Compound  Space group  Method  Bulk modulus [GPa]
ZnN4H8Cl2  C2/m, No. 12  r2SCAN+rVV10  33
Na5Ge2Se5  P-1, No. 2  r2SCAN+rVV10  28
Cs2TiSnW2O8(AsO4)2  P3, No. 143  r²SCAN  18
CrPO4  Cmmm, No. 65  r2SCAN+U  273
Sc6ZrN7  R-3  r²SCAN  221
CsCuTe2S2  P212121, No. 19  r²SCAN  14
Cs2Mo4O13  R3  r2SCAN+U  35
Li2LaY2Ga  P4/mmm, No. 123  r²SCAN  35
Ag2CuTaSe4  P-42m, No. 111  r2SCAN+rVV10  28
TaW2Si6  C222  r²SCAN  222
IrBO3  R-3c, No. 167  r²SCAN  245
NiGeTe  Pca21, No. 29  r²SCAN  98